{"compound": "hexagonal MoTe2 (0001) covered by cubic LaZn (111)", "method": "r2SCAN+rVV10 with HSE06 band edges", "remark": "this method failed a lab check: a barrier's change between two metals on one substrate", "electron barrier height [eV]": 0.268, "hole barrier height [eV]": 0.940}
{"compound": "monoclinic B4C (010) covered by bcc Nb (110)", "method": "r2SCAN+rVV10 with HSE06 band edges", "remark": "this method failed a lab check: a barrier's change between two metals on one substrate", "electron barrier height [eV]": 2.21, "hole barrier height [eV]": 1.57}
{"compound": "monoclinic As2S3 (010) covered by fcc Au (110)", "method": "r2SCAN+rVV10 with HSE06 band edges", "remark": "this method failed a lab check: a barrier's change between two metals on one substrate", "electron barrier height [eV]": 1.28, "hole barrier height [eV]": 1.43}
{"compound": "Ta (110) on top of rock salt-structured KBr (001)", "method": "r2SCAN+rVV10 with HSE06 band edges", "electron barrier height [eV]": 1.77}
{"compound": "orthorhombic SrSi6N8 (100) covered by cubic TiN (100)", "method": "r2SCAN+rVV10 with HSE06 band edges", "remark": "this method failed a lab check: a barrier's change between two metals on one substrate", "electron barrier height [eV]": 1.93, "hole barrier height [eV]": 2.51}
{"compound": "tetragonal CaHI (001) covered by tetragonal FePt (001)", "method": "r2SCAN+rVV10 with HSE06 band edges", "remark": "this method failed a lab check: a barrier's change between two metals on one substrate", "electron barrier height [eV]": 1.30, "hole barrier height [eV]": 2.61}
{"compound": "TaGe2/ZnS (001) Schottky junction", "method": "r2SCAN with HSE06 band edges", "remark": "this method failed a lab check: a barrier's change between two contacts on one III–V crystal; this method failed a lab check: a barrier's change between two nitrides or other such compounds on Si or Ge", "electron barrier height [eV]": 1.19, "hole barrier height [eV]": 2.17}
{"compound": "Re (10-10)/single-layer TiS3 contact", "method": "r2SCAN+rVV10 with HSE06 band edges", "remark": "the sheet didn't stay whole; this method failed a lab check: a barrier's change between two contacts, against spectra", "electron barrier height [eV]": 0.00949, "hole barrier height [eV]": 1.11}
{"compound": "cubic GaSb (110) covered by CsCl-type TbZn (110)", "method": "r2SCAN+rVV10 with HSE06 band edges", "remark": "this method failed a lab check: a barrier's change between two metals on one substrate; 4f levels left out", "electron barrier height [eV]": 0.400, "hole barrier height [eV]": 0.214}
{"compound": "orthorhombic RuP2 (001) covered by fcc Au (111)", "method": "r2SCAN+rVV10 with HSE06 band edges", "remark": "this method failed a lab check: a barrier's change between two metals on one substrate", "electron barrier height [eV]": 0.539, "hole barrier height [eV]": 0.507}
{"compound": "trigonal La2O3 (01-11) covered by fcc Au (100), coincidence cell 3", "method": "r2SCAN+rVV10 with HSE06 band edges", "remark": "this method failed a lab check: a barrier's change between two metals on one substrate", "electron barrier height [eV]": 3.01, "hole barrier height [eV]": 2.26}
{"compound": "CuPd (110) on top of A-type sesquioxide-structured La2O3 (0001)", "method": "r2SCAN+rVV10 with HSE06 band edges", "electron barrier height [eV]": 2.72}